First-principles data

r²SCAN+rVV10 run on AcYTl2Se4 in P2/m finished: actinium 5f band centre (filled states only, valence band top at zero) = -2.26 eV, number of 4p electrons per selenium atom in filled states = 4.6, selenium 4p band centre (filled states only, valence band top at zero) = -2.32 eV
r²SCAN+rVV10 run on ThSe2I2 in P-1 finished: iodine 5p band centre (filled states only, valence band top at zero) = -2.03 eV
r²SCAN+U run on UMgKBr6 in P-31c finished: bromine 4p band centre (filled states only, valence band top at zero) = -3.34 eV
r²SCAN+rVV10 run on NbAg2RbSe4 in Ama2 finished: selenium 4p band centre (filled states only, valence band top at zero) = -2.47 eV
r²SCAN+rVV10 run on TaRb2SeCl5 in I4mm finished: chlorine 3p band centre (filled states only, valence band top at zero) = -2.58 eV
r²SCAN+rVV10 run on K2GeTeS2 in C2/m finished: tellurium 5s band centre (filled states only, valence band top at zero) = -9.88 eV, number of 5p electrons per tellurium atom in filled states = 4.7, tellurium 5p band centre (filled states only, valence band top at zero) = -1.11 eV, number of 3p electrons per sulfur atom in filled states = 4.8, sulfur 3p band centre (filled states only, valence band top at zero) = -2.33 eV
r²SCAN+rVV10 run on RuPbCsBr6 in C2 finished: ruthenium 4d band centre (filled states only, valence band top at zero) = -2.26 eV, number of 4p electrons per bromine atom in filled states = 5.4, bromine 4p band centre (filled states only, valence band top at zero) = -2.84 eV
r²SCAN+U run on PuRb3Br7 in Cm finished: bromine 4p band centre (filled states only, valence band top at zero) = -1.40 eV